* IrTmGe (space group Pnma, no. 62): r2SCAN average Tm Bader charge 1.65 e, average Ir Bader charge -1.44 e, average Ge Bader charge -0.21 e
* ZnNb2 (space group P42/mnm, no. 136): r2SCAN average Nb Bader charge 0.33 e, average Zn Bader charge -0.67 e
* Pd3Fe (space group I4/mmm, no. 139): r2SCAN average Fe Bader charge 0.83 e, average Pd Bader charge -0.28 e
* PdGa6Al (space group C2/m): r2SCAN average Pd Bader charge -1.05 e, average Ga Bader charge -0.06 e, average Al Bader charge 1.44 e
* CuV12Ge3 (space group Pmmm, no. 47): r2SCAN average V Bader charge 0.46 e, average Cu Bader charge -1.28 e, average Ge Bader charge -1.41 e
* U4RhGa12 (space group Im-3m): r2SCAN average U Bader charge 1.27 e, average Rh Bader charge -0.91 e, average Ga Bader charge -0.35 e
* RuLa3Ca (space group Cm, no. 8): r2SCAN average Ca Bader charge 0.87 e, average La Bader charge 0.39 e, average Ru Bader charge -2.05 e
* Mo4FeSr5O15 (space group P1, no. 1): r²SCAN+U average Sr Bader charge 1.64 e, average Fe Bader charge 1.91 e, average Mo Bader charge 2.41 e, average O Bader charge -1.32 e
* Sc6P2Te3Se (space group C2/m): r2SCAN average Sc Bader charge 1.60 e, average P Bader charge -2.06 e, average Te Bader charge -1.32 e, average Se Bader charge -1.53 e
* VSbS2 (space group C2/c, no. 15): r2SCAN average V Bader charge 1.53 e, average Sb Bader charge 0.47 e, average S Bader charge -1.00 e
* Al4Ag3MgSr2 (space group P-4m2, no. 115): r2SCAN average Sr Bader charge 1.36 e, average Mg Bader charge 1.38 e, average Ag Bader charge -1.73 e, average Al Bader charge 0.27 e
* Tl2U3MoO12 (space group C2/m): r²SCAN+U average Tl Bader charge 0.84 e, average U Bader charge 3.06 e, average Mo Bader charge 2.47 e, average O Bader charge -1.11 e
* Sr2IrAgC (space group P4/mmm): r2SCAN average Sr Bader charge 1.40 e, average Ir Bader charge -0.67 e, average Ag Bader charge -0.91 e, average C Bader charge -1.22 e
* CsCl-type TmSb: r²SCAN+rVV10 average Tm Bader charge 1.52 e, average Sb Bader charge -1.52 e
* Cu2ZnAsS4 (space group I-42m): r2SCAN average Cu Bader charge 0.57 e, average Zn Bader charge 0.94 e, average As Bader charge 0.88 e, average S Bader charge -0.74 e
* InAc2TlO6 (space group P21/c, no. 14): r2SCAN average Tl Bader charge 1.55 e, average In Bader charge 1.92 e, average Ac Bader charge 2.28 e, average O Bader charge -1.34 e
* Al3Rh4Ti (space group P4/mmm, no. 123): r2SCAN average Ti Bader charge 1.53 e, average Rh Bader charge -1.87 e, average Al Bader charge 1.99 e
* Zn2PtLaGe (space group Imm2, no. 44): r2SCAN average La Bader charge 1.58 e, average Pt Bader charge -1.18 e, average Zn Bader charge 0.03 e, average Ge Bader charge -0.46 e
* CdF2·2H2O (space group C2/m, no. 12): r²SCAN+rVV10 average Cd Bader charge 1.49 e, average O Bader charge -1.27 e, average H Bader charge 0.65 e, average F Bader charge -0.78 e
* Bi2Au (space group Pa-3, no. 205): r²SCAN+rVV10 average Au Bader charge -0.70 e, average Bi Bader charge 0.35 e
* BiGaSbO6 (space group P-31c): r2SCAN average Bi Bader charge 2.30 e, average Ga Bader charge 2.02 e, average Sb Bader charge 3.06 e, average O Bader charge -1.23 e
* Sc6IrZn3 (space group P21/m): r2SCAN average Sc Bader charge 1.36 e, average Ir Bader charge -2.90 e, average Zn Bader charge -1.74 e
* Ga3Zn4PdLa2 (space group P-4m2, no. 115): r2SCAN average La Bader charge 1.51 e, average Pd Bader charge -0.80 e, average Zn Bader charge -0.19 e, average Ga Bader charge -0.48 e
* CoMgP (space group P4/nmm, no. 129): r2SCAN average Mg Bader charge 1.63 e, average Co Bader charge -0.13 e, average P Bader charge -1.50 e
* GaNi2Y6 (space group Immm, no. 71): r2SCAN average Y Bader charge 1.08 e, average Ni Bader charge -2.06 e, average Ga Bader charge -2.37 e
* Sn2GaMnS5 (space group Cmc21, no. 36): r²SCAN+rVV10 average Mn Bader charge 1.30 e, average Ga Bader charge 1.31 e, average Sn Bader charge 1.11 e, average S Bader charge -0.96 e
* DyZn5 (space group P6/mmm): r2SCAN average Dy Bader charge 1.53 e, average Zn Bader charge -0.31 e
* BaSr3Te4 (space group Pm-3m): r²SCAN+rVV10 average Ba Bader charge 1.38 e, average Sr Bader charge 1.50 e, average Te Bader charge -1.47 e
* ordered InAs0.75P0.25 (space group P-43m, no. 215): r²SCAN+rVV10 average In Bader charge 0.87 e, average As Bader charge -0.84 e, average P Bader charge -0.95 e
* Cr4BaS7 (space group P21/c, no. 14): r2SCAN average Ba Bader charge 1.57 e, average Cr Bader charge 1.39 e, average S Bader charge -1.02 e
* ThCs2Br6 (space group Fm-3m, no. 225): r²SCAN+rVV10 average Cs Bader charge 0.87 e, average Th Bader charge 2.43 e, average Br Bader charge -0.69 e
* Sc4RhAl3 (space group P4/mmm): r2SCAN average Sc Bader charge 1.38 e, average Rh Bader charge -1.88 e, average Al Bader charge -1.21 e